compound & space group & system & theory & median free path (heat carriers) [nm] & median speed (heat carriers) [km/s] & median lifetime (heat carriers) [ps] \\
\hline
Ge3O4 & P42/mbc & at 600 K & r2SCAN & 33 & 2.9 & 12 \\
tetragonal YBi(PO4)2 & I-4m2, No. 119 & at 300 K & r2SCAN & 34 & 3.0 & 11 \\
orthorhombic SrLaON & Pmma, No. 51 & at 600 K & r2SCAN & 33 & 2.7 & 11 \\
orthorhombic ordered HfSe1.5S0.5 & Pmn2_1, No. 31 & at 300 K & r²SCAN+rVV10 & 60 & 2.5 & 26 \\
orthorhombic Ba3Sb2O & Pbam, No. 55 & at 300 K & r²SCAN+rVV10 & 17 & 1.7 & 8.9 \\
K2Mg3Cl8 & C2/m & at 300 K & r²SCAN+rVV10 & 16 & 2.3 & 5.9 \\
triclinic CuCd2(PO4)2 & P-1, No. 2 & at 600 K & r2SCAN & 13 & 2.4 & 4.4 \\
monoclinic SrMgP3O2N5 & P2_1/c, No. 14 & at 600 K & r2SCAN & 16 & 3.7 & 3.8 \\
monoclinic Ca4Ta2O9 & P2_1/c, No. 14 & at 600 K & r2SCAN & 11 & 3.1 & 3.5 \\
Sm3WO6(BO3) & P63 & at 300 K & r2SCAN & 33 & 2.6 & 10 \\
monoclinic V3OF5 & C2/m, No. 12 & at 600 K & r²SCAN+U & 9.9 & 3.1 & 2.6 \\
triclinic Gd7CoI12 & P1, No. 1 & at 600 K & r²SCAN+rVV10 & 14 & 1.4 & 8.6 \\